Calculated properties

| compound | case | functional | remark | segregation energy relative to a substitutional site in bulk Mo (negative = favorable segregation) [eV] |
|---|---|---|---|---|
| bcc Mo symmetric tilt Σ9 (114)/[1-10] GB with Sn solute | substituting for Mo 1.3 Å from the boundary plane, one solute atom per 0.84 nm² | DFT (r2SCAN) | this method missed its lab check | -0.30 |